DFT results

With r2SCAN+rVV10 with the gap of HSE06, with independent particles, we obtain for Ag3NbTe4 (P-43m, cubic) an extinction coefficient κ of the film at a wavelength of 365 nm of 1.20 and a real part of the film's complex refractive index at 365 nm of 2.53.